| compound | method | valence band offset Ev(film) − Ev(substrate) [eV] | conduction band offset Ec(film) − Ec(substrate) [eV] |
|---|---|---|---|
| GaP(110)/rhombohedral Ga2O3(01-12) stack | r²SCAN+rVV10 with HSE06 band edges | 3.20 | 0.780 |
| CaS(100)/BaO(100) stack, fit 2 | r²SCAN+rVV10 with HSE06 band edges | -0.0648 | 0.104 |
| SrTiO3(100)/CuBSe2(101) stack | r²SCAN+rVV10 with HSE06 band edges | -2.41 | -1.42 |
| Fm-3m Na2Te(111) on F-43m BN(111)B, fit 2 | r²SCAN+rVV10 with HSE06 band edges | -0.663 | -3.74 |